Formula & Space group & Case & Functional & Remark & Result & experiment \\
\hline
rhombohedral Mn$_{3}$PtS$_{8}$ & R$\bar{3}$m & - & r2SCAN+rVV10 & - & mean on site force constant (Mn) 198 N/m; mean on site force constant (Pt) 322 N/m; mean on site force constant (S) 145 N/m & - \\
orthorhombic Ba$_{5}$SeS$_{4}$ & Immm & n-type carriers & HSE06 + spin-orbit coupling & - & Seebeck coefficient at 300 K (doping 1e+18 per cm³) -498 μV/K; Seebeck coefficient at 300 K (doping 1e+19 per cm³) -302 μV/K; Seebeck coefficient at 300 K (doping 1e+20 per cm³) -125 μV/K; Seebeck coefficient at 300 K (doping 1e+21 per cm³) -33 μV/K & - \\
hexagonal yttrium trihydride & P$\bar{3}$c1 & - & r²SCAN & - & calculated band gap 0.07 eV & optical gap = 2.63 eV (hexagonal) \\
tetragonal La$_{2}$ReO$_{5}$ & I4/m & hole carriers & HSE06 + spin-orbit coupling & - & Seebeck coefficient at 900 K (doping 1e+18 per cm³) 795 μV/K; Seebeck coefficient at 900 K (doping 1e+19 per cm³) 596 μV/K; Seebeck coefficient at 900 K (doping 1e+20 per cm³) 398 μV/K; Seebeck coefficient at 900 K (doping 1e+21 per cm³) 194 μV/K & - \\
PdGa5 & I4/mcm & - & r²SCAN & - & rms displacement at 298 K (Pd, c) 0.083 Å; rms displacement at 298 K (Pd, perpendicular to c) 0.089 Å; rms displacement at 298 K (Ga, c) 0.113 Å; rms displacement at 298 K (Ga, perpendicular to c) 0.128 Å & - \\
LuY7O12 & I212121 & - & r²SCAN & without LO-TO splitting & top optical phonon 596 cm-1 & - \\
tetragonal Ir$_{2}$ZrIn & I4/mmm & - & PBEsol + spin-orbit coupling & - & resistivity at 300 K (a) 40 μΩ cm; resistivity at 300 K (c) 3.8 μΩ cm & - \\
monoclinic Se$_{2}$S & C2 & temp. 600 K & r2SCAN+rVV10 & - & frequency below which heat is carried (50%) 43 cm-1; frequency below which heat is carried (90%) 97 cm-1 & - \\